Computed values

Task: estimate the r²SCAN+SOC result for Ga4In3PtSr2 (space group P-4m2, tetragonal).
Answer: volume 23.3 Å³ per atom

Q: What does MN15-L give for cuprous oxide (space group P42/mnm, tetragonal)?
A: The density of states within about 0.2 eV of the Fermi level is 0.133 states/eV per atom.